Calculations on LaZn2In (Pmma, #51) with PBEsol yield an electronic density of states near the Fermi level (within about 0.2 eV) of 0.388 states/eV per atom.